Calculated properties

## Ca3Al3NbSi2O14 (P321)
r2SCAN results
highest linear electro-optical (Pockels) coefficient: 0.83 pm/V
largest product of the cubed refractive index and the Pockels coefficient: 4.55 pm/V
maximum electro-optic figure of merit n³r/ε (ε along the field): 0.32 pm/V

## zinc-blende ZnS (F-43m)
r2SCAN results
highest linear electro-optical (Pockels) coefficient: 2.09 pm/V
largest product of the cubed refractive index and the Pockels coefficient: 26.5 pm/V
maximum electro-optic figure of merit n³r/ε (ε along the field): 3.11 pm/V
refraction index: 2.33
observed: refractive index = 2.368 (sphalerite, visible)

## HfZrO4 (I41md)
r2SCAN results
highest linear electro-optical (Pockels) coefficient: 0.03 pm/V
largest product of the cubed refractive index and the Pockels coefficient: 0.34 pm/V
maximum electro-optic figure of merit n³r/ε (ε along the field): 0.02 pm/V

## orthorhombic AsInS₃ (Cmc2₁)
r2SCAN and r2SCAN+rVV10 results
highest linear electro-optical (Pockels) coefficient: 27.4 pm/V
largest product of the cubed refractive index and the Pockels coefficient: 917 pm/V
maximum electro-optic figure of merit n³r/ε (ε along the field): 18.0 pm/V

## orthorhombic ordered Mg₀.₅Zn₀.₅Se (Pmn2₁)
r2SCAN and r2SCAN+rVV10 results
highest linear electro-optical (Pockels) coefficient: 1.16 pm/V
largest product of the cubed refractive index and the Pockels coefficient: 14.0 pm/V
maximum electro-optic figure of merit n³r/ε (ε along the field): 1.70 pm/V

## orthorhombic bismuth indate (Pna2₁)
r2SCAN results
highest linear electro-optical (Pockels) coefficient: 9.72 pm/V
largest product of the cubed refractive index and the Pockels coefficient: 115 pm/V
maximum electro-optic figure of merit n³r/ε (ε along the field): 6.35 pm/V

## rhombohedral Ba₃Lu₄O₉ (R3)
r2SCAN results
highest linear electro-optical (Pockels) coefficient: 2.79 pm/V
largest product of the cubed refractive index and the Pockels coefficient: 22.0 pm/V
maximum electro-optic figure of merit n³r/ε (ε along the field): 1.10 pm/V

## MgZnSi2As4 (I-4)
r2SCAN results
highest linear electro-optical (Pockels) coefficient: 3.15 pm/V
largest product of the cubed refractive index and the Pockels coefficient: 98.1 pm/V
maximum electro-optic figure of merit n³r/ε (ε along the field): 8.28 pm/V

## rhombohedral GeMgO₁₂S₃ (R3c)
r2SCAN results
highest linear electro-optical (Pockels) coefficient: 0.66 pm/V
largest product of the cubed refractive index and the Pockels coefficient: 2.65 pm/V
maximum electro-optic figure of merit n³r/ε (ε along the field): 0.42 pm/V

## BN (P-6m2)
r2SCAN and r2SCAN+rVV10 results
highest linear electro-optical (Pockels) coefficient: 4.08 pm/V
largest product of the cubed refractive index and the Pockels coefficient: 39.0 pm/V
maximum electro-optic figure of merit n³r/ε (ε along the field): 6.19 pm/V

## HgP2 (Pna21)
r2SCAN results
highest linear electro-optical (Pockels) coefficient: 1.44 pm/V
largest product of the cubed refractive index and the Pockels coefficient: 58.2 pm/V
maximum electro-optic figure of merit n³r/ε (ε along the field): 4.09 pm/V

## tetragonal As₄BeMgSi₂ (I4̄)
r2SCAN results
highest linear electro-optical (Pockels) coefficient: 1.89 pm/V
largest product of the cubed refractive index and the Pockels coefficient: 54.2 pm/V
maximum electro-optic figure of merit n³r/ε (ε along the field): 4.89 pm/V

## SrCaB5O9Cl·H2O (P1)
r2SCAN results
highest linear electro-optical (Pockels) coefficient: 5.35 pm/V
largest product of the cubed refractive index and the Pockels coefficient: 24.8 pm/V
maximum electro-optic figure of merit n³r/ε (ε along the field): 1.80 pm/V

## P-phase copper(I) tetrathiomolybdate
r2SCAN and r2SCAN+rVV10 results
highest linear electro-optical (Pockels) coefficient: 1.27 pm/V
largest product of the cubed refractive index and the Pockels coefficient: 18.7 pm/V
maximum electro-optic figure of merit n³r/ε (ε along the field): 2.72 pm/V

## rhombohedral AlInSe₆Zn₃ (R3)
r2SCAN and r2SCAN+rVV10 results
highest linear electro-optical (Pockels) coefficient: 3.03 pm/V
largest product of the cubed refractive index and the Pockels coefficient: 48.5 pm/V
maximum electro-optic figure of merit n³r/ε (ε along the field): 4.86 pm/V

## monoclinic monocalcium aluminate (P2₁)
r2SCAN results
highest linear electro-optical (Pockels) coefficient: 1.31 pm/V
largest product of the cubed refractive index and the Pockels coefficient: 6.03 pm/V
maximum electro-optic figure of merit n³r/ε (ε along the field): 0.60 pm/V

## tetragonal BeCu₂GeS₄ (I4̄2m)
r2SCAN results
highest linear electro-optical (Pockels) coefficient: 1.59 pm/V
largest product of the cubed refractive index and the Pockels coefficient: 35.4 pm/V
maximum electro-optic figure of merit n³r/ε (ε along the field): 3.52 pm/V

## orthorhombic BeS₂Zn (Pmn2₁)
r2SCAN results
highest linear electro-optical (Pockels) coefficient: 0.92 pm/V
largest product of the cubed refractive index and the Pockels coefficient: 11.1 pm/V
maximum electro-optic figure of merit n³r/ε (ε along the field): 1.40 pm/V

## orthorhombic lithium zinc silicate (Pmn2₁)
r2SCAN results
highest linear electro-optical (Pockels) coefficient: 1.31 pm/V
largest product of the cubed refractive index and the Pockels coefficient: 6.44 pm/V
maximum electro-optic figure of merit n³r/ε (ε along the field): 0.96 pm/V

## orthorhombic ordered Sb₂Se₁.₅S₁.₅ (Pmc2₁)
r2SCAN and r2SCAN+rVV10 results
highest linear electro-optical (Pockels) coefficient: 3.04 pm/V
largest product of the cubed refractive index and the Pockels coefficient: 124 pm/V
maximum electro-optic figure of merit n³r/ε (ε along the field): 2.72 pm/V

## Zn(NH3)CO3 (Pna21)
r2SCAN and r2SCAN+rVV10 results
highest linear electro-optical (Pockels) coefficient: 2.55 pm/V
largest product of the cubed refractive index and the Pockels coefficient: 9.36 pm/V
maximum electro-optic figure of merit n³r/ε (ε along the field): 1.88 pm/V

## monoclinic Bi₆O₁₆TiV₂ (C2)
r2SCAN results
highest linear electro-optical (Pockels) coefficient: 6.89 pm/V
largest product of the cubed refractive index and the Pockels coefficient: 88.9 pm/V
maximum electro-optic figure of merit n³r/ε (ε along the field): 1.95 pm/V

## Nb2Co2InSb (I-42d)
r2SCAN results
highest linear electro-optical (Pockels) coefficient: 1.86 pm/V
largest product of the cubed refractive index and the Pockels coefficient: 201 pm/V
maximum electro-optic figure of merit n³r/ε (ε along the field): 5.71 pm/V

## YAB (YAl3(BO3)4) (R32)
r2SCAN results
highest linear electro-optical (Pockels) coefficient: 1.43 pm/V
largest product of the cubed refractive index and the Pockels coefficient: 8.05 pm/V
maximum electro-optic figure of merit n³r/ε (ε along the field): 0.82 pm/V